DFT results

With PBEsol, we obtain for Ba2RuAlO6 (space group Fm-3m) (+4.5% shear strain between [110] and [001]) (remark: not the ground state) a lowest Γ-point phonon frequency excluding acoustic modes (imaginary reported as negative) of 127.6 cm^-1.
With HISS, we obtain for Ru5PdSi4 (space group P4/mmm) an average DOS within approximately ±0.2 eV of the Fermi level of 0.318 states/eV per atom.
With PBEsol+D3(BJ)-ATM, we obtain for Cu2ZnBr4 (space group P-42m) a mean atomic volume of 23 A^3/atom.
With r2SCAN, we obtain for YScSbAsO8 (space group I-4m2) a mean atomic volume of 13 A^3/atom.
Calculations on Pb2ScNbO6 (space group P4/mmm) with MACE-MPA-0 (machine-learned potential) (remark: without LO-TO splitting) yield a highest phonon wavenumber at q = 0 (without LO–TO splitting) of 715 cm^-1.
With MEAM (force field), we obtain for FeCo3Mn4 (space group Im-3m) a bulk modulus B0 of 175 GPa.
Calculations on Ca4La4IrRu (space group I4/mmm) with r2SCAN yield a mass density of 4.580 g/cc, a mean nearest-neighbour (NN) spacing of 3.026 Å, an a-axis lattice constant of 7.862 Å, a unit-cell parameter c of 11.84 Å, an average distance d_avg from Ru to the 6 nearest atoms of 2.824 Å and an average distance d_avg from Ir to the 6 nearest atoms of 2.856 Å.
With vdW-DF-C09, we obtain for Si2Se (space group Cmcm) (at 2 GPa) an average DOS within approximately ±0.2 eV of the Fermi level of 0.046 states/eV per atom.
With r²SCAN+rVV10, we obtain for BaCuGe (space group P6_3/mmc) (remark: doubtful: it includes the strain energy of another functional's geometry) an enthalpy of formation of -0.4 eV/atom.
With PBEsol+SOC, we obtain for ZrAl2Si (space group I-4m2) a calculated energy band gap of 0.0 eV.
Calculations on LaInAl3 (space group I4mm) with LDA yield an average DOS within approximately ±0.2 eV of the Fermi level of 0.478 states/eV per atom.
Calculations on BaCaPd2O6 (space group Amm2) with mBEEF yield a mean atomic volume of 13 A^3/atom.
Calculations on HfZrPdZn (space group P4mm) with WC yield an average DOS within approximately ±0.2 eV of the Fermi level of 0.880 states/eV per atom and a mean Fermi velocity ⟨vF⟩ of 2.932 10⁵ m/s.
With N12, we obtain for CsRb2Br3 (space group P-3m1) (on the lattice of CsRb2Cl3) a lowest Γ-point phonon frequency excluding acoustic modes (imaginary reported as negative) of 48.45 cm^-1.
With PBEsol, we obtain for Pd3HfSe5 (space group R3) a bulk modulus B0 of 99 GPa.
With HSE06, we obtain for Ti6GeSi (space group P-6m2) an average DOS within approximately ±0.2 eV of the Fermi level of 0.696 states/eV per atom.
Calculations on CdSnTeO6 (space group P312) with LAK yield a me* of 0.27 m0.
Calculations on ordered In0.5Al0.5P0.25As0.75 (space group P-4m2) with PBEsol (remark: without LO-TO splitting) yield a highest phonon wavenumber at q = 0 (without LO–TO splitting) of 366 cm^-1.
With HSE06, we obtain for CuAl (space group Pm-3m) (+1.6% biaxial strain in the (001) plane) a calculated energy band gap of 0.0 eV. Experiment gives unstrained CuAl (body-centered orthorhombic) a band gap of 0 eV (metallic, no gap).
With rVV10, we obtain for Sn4ZrS9Te (space group P3m1) a lowest Γ-point phonon frequency excluding acoustic modes (imaginary reported as negative) of 13.46 cm^-1.
Calculations on SrNiLiGa (space group R3m) with M11-L yield a calculated energy band gap of 0.0 eV.
Calculations on SrMgIrGa (space group R3m) with LDA yield an enthalpy of formation of -0.4 eV/atom.
Calculations on Ti2WPt (space group Fm-3m) with r2SCAN yield a mass density of 12.78 g/cc, a mean nearest-neighbour (NN) spacing of 2.716 Å, an a-axis lattice constant of 6.272 Å and an average distance from the Pt site to its 8 nearest neighbors of 2.716 Å.
With PET-OMat-S (machine-learned potential), we obtain for Mg2NiAu3 (space group R-3m) a mean atomic volume of 18 A^3/atom.